First-principles data

Zr3Te [Pm-3m, cubic] by r2SCAN+SOC → density of states N(E) averaged over approximately EF ± 0.2 eV 1.143 states/eV per atom
Ca2BN2Cl [R-3m, rhombohedral] by PET-OMAD-S (machine-learned potential) → bulk modulus B0 59 GPa